Simulation summary

compound & symmetry & case & method & remark & electron effective mass [electron masses] & measured \\
\hline
rubidium fluorosilicate (Rb$_2$SiF$_6$) & Fm$\bar{3}$m, #225 & - & MS2 & - & 0.54 & - \\
GeBi4Te7 & P-3m1 & at 1 GPa & r2SCAN meta-GGA & - & 0.10 & GeBi4Te7 (P-3m1): electron mass 0.27 m_e (298 K, conductivity mass, strongly degenerate n-type, plasma-edge reflectivity) \\
NiSnNb$_2$O$_8$ & C2/m, #12 & - & PBE+U & - & 1.72 & - \\
ScGaAlN$_3$ & P3m1, #156 & +1.8% [1$\bar{1}$00]/[11$\bar{2}$0] shear strain & DFT (PBE) & doubtful & 0.47 & - \\
yttrium niobate (YNbO$_4$) & P$\bar{4}$m2, #115 & - & DFT (PBEsol) & doubtful & 0.60 & - \\
K$_2$Sn$_2$AsSb & P3m1, #156 & uniaxial [1$\bar{1}$00] strain of -2% & DFT (PBE) & doubtful: the gap is so narrow that the bands may be inverted & 0.30 & - \\
Cs2SiBrI5 & I4mm & - & r2SCAN meta-GGA & - & 0.35 & - \\
Li$_2$TaNbO$_6$ & R3, #146 & - & DFT-LDA & - & 1.20 & - \\
GaAl$_5$P$_3$As$_3$ & Cm, #8 & - & DFT (PBE) & doubtful & 0.34 & - \\
GeSiN2O & Cm & -2.25% biaxial strain in the (100) plane & DFT-LDA & - & 0.42 & - \\
MgCdW2O8 & P2 & +1.2% uniaxial strain along [001] & r2SCAN meta-GGA & doubtful & 3.08 & - \\
rock-salt KBr & Fm-3m & at 2 GPa & PBEsol+D3(BJ) & - & 0.35 & KBr (Fm-3m) at ambient pressure: electron mass 0.7 m_e (polaron mass, low temperature, cyclotron resonance) \\
InGaAlP$_3$ & Imm2, #44 & - & DFT (PBEsol) & doubtful & 0.17 & - \\
GaAlBN$_3$ & P3m1, #156 & - & r2SCAN meta-GGA & - & 0.40 & - \\
GeSi7 & Amm2 & +1% biaxial strain in the (100) plane, other dimensions held & rSCAN & - & 0.32 & - \\
Li2ZrWO6 & R3 & - & optB88-vdW & doubtful & 1.28 & - \\